Simulation summary

Within DFT-PBEsol, As5 Bi3 [R3m] (under 3 GPa) is found to have a lattice constant a of 8.135 Å, a lattice constant c of 10.37 Å, a density of 8.398 g/cm³, a mean distance to the nearest neighbour of 2.658 Å, a shortest distance from Bi to its first shell of neighbours of 2.789 Å and a longest distance from Bi to its first shell of neighbours of 3.055 Å.
Ge4 Ni2 Pd1 Ru1 [Pm] ((001) in-plane biaxial strain of -0.75%) was studied in PET-OMat-S (machine-learned potential), where its energy relative to the unstrained cell equals 1.009 meV/atom and its mean in-plane stress, positive in tension equals -1.477 GPa.